r2SCAN-L gives Sc4C3 [I-43d] (-0.8% biaxial strain in the (110) plane) a ΔE vs. the undeformed cell of 1.547 meV/atom and a direction-averaged in-plane stress σ<sub>ip</sub> (positive for tension) of -1.916 GPa.

DFT (PBEsol) predicts that Cd<sub>7</sub>ZnSeTe<sub>7</sub> [R3m, No. 160] (+2% biaxial strain in the (0001) plane, other dimensions held) has a ΔE vs. the undeformed cell of 7.452 meV/atom and a direction-averaged in-plane stress σ<sub>ip</sub> (positive for tension) of 1.812 GPa.

r2SCAN meta-GGA predicts that ordered Mo<sub>0.5</sub>W<sub>0.5</sub>O<sub>3</sub> [P4mm, No. 99] (-0.8% uniaxial strain along [110]) has a ΔE vs. the undeformed cell of 1.326 meV/atom and a σ<sub>uniaxial</sub> (tensile > 0) of -3.631 GPa.

DFT (PBEsol) predicts that In4AlN5 [Cm] (-0.5% biaxial strain in the (001) plane) has a ΔE vs. the undeformed cell of 0.505 meV/atom and a direction-averaged in-plane stress σ<sub>ip</sub> (positive for tension) of -1.026 GPa.

DFT (PBEsol) gives calcite-type InBO<sub>3</sub> (+1% uniaxial strain along [1-100]) a ΔE vs. the undeformed cell of 0.636 meV/atom and a σ<sub>uniaxial</sub> (tensile > 0) of 2.161 GPa.

PET-MAD-S 1.6 (machine-learned potential) predicts that PbTi3O7 [P21/m] (-3% uniaxial strain along [100], other dimensions held) has a ΔE vs. the undeformed cell of 7.617 meV/atom and a σ<sub>uniaxial</sub> (tensile > 0) of -6.863 GPa.

MACE-MPA-0 (machine-learned potential) gives MoCo<sub>4</sub>Pt [F-43m, No. 216] (+1% biaxial strain in the (001) plane) a ΔE vs. the undeformed cell of 2.571 meV/atom and a direction-averaged in-plane stress σ<sub>ip</sub> (positive for tension) of 3.337 GPa.

CHGNet 0.3.0 (machine-learned potential) gives FeNi<sub>2</sub>Au [R-3m, No. 166] (+1.5% biaxial strain in the (0001) plane, other dimensions held) a ΔE vs. the undeformed cell of 6.947 meV/atom and a direction-averaged in-plane stress σ<sub>ip</sub> (positive for tension) of 5.223 GPa.

DFT (PBEsol) predicts that γ-Li<sub>3</sub>PO<sub>4</sub> (+3% biaxial strain in the (010) plane) has a ΔE vs. the undeformed cell of 6.192 meV/atom and a direction-averaged in-plane stress σ<sub>ip</sub> (positive for tension) of 3.366 GPa.

DFT (PBEsol) gives NbCr<sub>3</sub>Al<sub>2</sub>C<sub>2</sub> [P3m1, No. 156] (-1% biaxial strain in the (0001) plane) a ΔE vs. the undeformed cell of 2.823 meV/atom and a direction-averaged in-plane stress σ<sub>ip</sub> (positive for tension) of -3.819 GPa.

DFT (PBEsol) gives NaLaZr2O6 [R3] (-1.5% uniaxial strain along [1-100]) a ΔE vs. the undeformed cell of 1.919 meV/atom and a σ<sub>uniaxial</sub> (tensile > 0) of -2.912 GPa.

r2SCAN meta-GGA gives ordered Ga<sub>0.8</sub>Al<sub>0.2</sub>Sb [Cm, No. 8] (+0.75% uniaxial strain along [0001]) a ΔE vs. the undeformed cell of 0.483 meV/atom and a σ<sub>uniaxial</sub> (tensile > 0) of 0.749 GPa.

PET-MAD-S 1.6 (machine-learned potential) predicts that Ca<sub>2</sub>Ni<sub>3</sub>As [R-3m, No. 166] (+1.2% shear strain between [0001] and [11-20]) has a ΔE vs. the undeformed cell of 0.208 meV/atom and a shear stress τ of 0.373 GPa.

MACE-MPA-0 (machine-learned potential) gives Ag<sub>2</sub>Zn<sub>2</sub>AlGaSe<sub>6</sub> [P1, No. 1] (-1.5% uniaxial strain along [010]) a ΔE vs. the undeformed cell of 0.917 meV/atom and a σ<sub>uniaxial</sub> (tensile > 0) of -0.775 GPa.

PET-OMAD-S (machine-learned potential) gives Cu<sub>2</sub>Al<sub>3</sub> [P-3m1, No. 164] (+1.6% uniaxial strain along [1-100]) a ΔE vs. the undeformed cell of 1.048 meV/atom and a σ<sub>uniaxial</sub> (tensile > 0) of 1.381 GPa.

r2SCAN+D3(BJ) gives C<sub>4</sub>H<sub>5</sub>NO<sub>4</sub>S [P-1, No. 2] (+4.5% biaxial strain in the (001) plane, other dimensions held) a ΔE vs. the undeformed cell of 2.920 meV/atom and a direction-averaged in-plane stress σ<sub>ip</sub> (positive for tension) of 0.858 GPa.

OFR2 gives Ge4STe3 [R3m] (+1% biaxial strain in the (0001) plane, other dimensions held) a ΔE vs. the undeformed cell of 0.866 meV/atom and a direction-averaged in-plane stress σ<sub>ip</sub> (positive for tension) of 0.999 GPa.

DFT (PBEsol) predicts that LiS [P6<sub>3</sub>/mmc, No. 194] (+4.5% biaxial strain in the (0001) plane) has a ΔE vs. the undeformed cell of 18.27 meV/atom and a direction-averaged in-plane stress σ<sub>ip</sub> (positive for tension) of 3.914 GPa.

SevenNet-l3i5+D3(BJ) (machine-learned potential) predicts that La<sub>6</sub>IrO<sub>12</sub> [R-3, No. 148] (+3% biaxial strain in the (0001) plane, other dimensions held) has a ΔE vs. the undeformed cell of 22.37 meV/atom and a direction-averaged in-plane stress σ<sub>ip</sub> (positive for tension) of 6.966 GPa.

r2SCAN meta-GGA gives Ba<sub>3</sub>Mg<sub>2</sub>Cu<sub>2</sub>As<sub>4</sub> [P-3m1, No. 164] (+2% uniaxial strain along [11-20]) a ΔE vs. the undeformed cell of 2.769 meV/atom and a σ<sub>uniaxial</sub> (tensile > 0) of 1.750 GPa.

PET-OMat-S (machine-learned potential) predicts that Bi<sub>2</sub>WO<sub>6</sub> [Aea2, No. 41] (-4.5% biaxial strain in the (001) plane) has a ΔE vs. the undeformed cell of 37.46 meV/atom and a direction-averaged in-plane stress σ<sub>ip</sub> (positive for tension) of -9.772 GPa.

HSE06 hybrid DFT predicts that In<sub>3</sub>AuAl<sub>3</sub>Ge<sub>2</sub> [P-62m, No. 189] (-2.4% biaxial strain in the (10-10) plane) (remark: doubtful) has a ΔE vs. the undeformed cell of 6.299 meV/atom.

DFT (PBEsol) predicts that NiPbH<sub>6</sub> [R-3m, No. 166] (+2.4% biaxial strain in the (10-10) plane) has a ΔE vs. the undeformed cell of 2.475 meV/atom and a direction-averaged in-plane stress σ<sub>ip</sub> (positive for tension) of 1.969 GPa.

HSE06+D3 gives InSe [C2/m, No. 12] (-0.5% biaxial strain in the (100) plane) a ΔE vs. the undeformed cell of 0.221 meV/atom and a direction-averaged in-plane stress σ<sub>ip</sub> (positive for tension) of -0.228 GPa.

r2SCAN+D3(BJ) gives tetradymite-type Bi<sub>2</sub>Te<sub>2</sub>Se (+3% uniaxial strain along [11-20]) a ΔE vs. the undeformed cell of 5.075 meV/atom and a σ<sub>uniaxial</sub> (tensile > 0) of 1.632 GPa.

MACE-MPA-0+D3(BJ) (machine-learned potential) predicts that cubic Ag<sub>3</sub>PO<sub>4</sub> (+2.25% biaxial strain in the (001) plane, other dimensions held) has a ΔE vs. the undeformed cell of 7.876 meV/atom and a direction-averaged in-plane stress σ<sub>ip</sub> (positive for tension) of 3.857 GPa.

rigid-ion Morse (force field) gives alpha-SrSiO<sub>3</sub> (-1.2% uniaxial strain along [010]) a ΔE vs. the undeformed cell of 0.328 meV/atom and a σ<sub>uniaxial</sub> (tensile > 0) of -0.572 GPa.

Tersoff (force field) gives ordered Ge<sub>0.75</sub>Si<sub>0.25</sub> [C2/m, No. 12] (+0.5% uniaxial strain along [100]) a ΔE vs. the undeformed cell of 0.270 meV/atom and a σ<sub>uniaxial</sub> (tensile > 0) of 0.784 GPa.

DFT (PBEsol) predicts that K4CdCl6 [R-3c] (+1.5% biaxial strain in the (0001) plane) has a ΔE vs. the undeformed cell of 1.032 meV/atom and a direction-averaged in-plane stress σ<sub>ip</sub> (positive for tension) of 0.492 GPa.

PET-MAD-S 1.6+D3(BJ) (machine-learned potential) predicts that demicheleite-(Br) (BiSBr) (+1.2% biaxial strain in the (010) plane) has a ΔE vs. the undeformed cell of 0.949 meV/atom and a direction-averaged in-plane stress σ<sub>ip</sub> (positive for tension) of 0.462 GPa.

PET-OMAD-S (machine-learned potential) predicts that Hf<sub>2</sub>Ti<sub>2</sub>In [Pmmm, No. 47] (+2% biaxial strain in the (001) plane) has a ΔE vs. the undeformed cell of 7.063 meV/atom and a direction-averaged in-plane stress σ<sub>ip</sub> (positive for tension) of 2.892 GPa.

DFT (PBEsol) predicts that V<sub>7</sub>Cr<sub>6</sub> [R-3m, No. 166] (+4.5% biaxial strain in the (0001) plane) has a ΔE vs. the undeformed cell of 46.70 meV/atom and a direction-averaged in-plane stress σ<sub>ip</sub> (positive for tension) of 13.03 GPa.